| Compound | Case | Theory | Result |
|---|---|---|---|
| defect chalcopyrite ZnAl$_2$Te$_4$ | carriers: electrons | derived from a calculation of masses (PBEsol's bands fitted to HSE06's, with spin-orbit coupling) | HSE06-calculated limited DOS effective mass of electrons 0.42 m₀ |
| cubic Li$_2$S | - | time-dependent LDA | main EELS peak energy (TDDFT) 18.2 eV |